DFT results

1. Cd3Zn2TeSe4 (space group Imm2): G0W0 from r2SCAN (with r2SCAN's spin-orbit coupling added) theoretical minimum direct band gap (G0W0+SOC) 1.49 eV, theoretical Eg,dir − Eg (G0W0+SOC) 0.00 eV
2. Sr2MgHgP2F2 (space group P-4m2): G0W0 from r2SCAN (with r2SCAN's spin-orbit coupling added) theoretical minimum direct band gap (G0W0+SOC) 2.14 eV, theoretical Eg,dir − Eg (G0W0+SOC) 0.00 eV